{"compound": "Zr at the [1-10] Σ11 (113) symmetric tilt grain boundary in bcc Mo", "system": "ground-state solute position, one solute per 0.99 nm² of boundary", "method": "DFT-r2SCAN", "distance from the Zr solute to the nearest Mo atom [Å]": 2.77, "Q_Bader(Zr solute) [e]": 1.46, "m_Hirshfeld of the Zr solute [μB]": 0.00, "Voronoi volume of the Zr solute [Å^3]": 20.7}